Simulation summary

crystal; symmetry; method; remark; formation energy per atom [eV/atom]
Ta₂Mo₂Co₁₁Ni; Amm2, No. 38; DFT-PBE; doubtful: it includes the strain energy of another functional's geometry; -0.1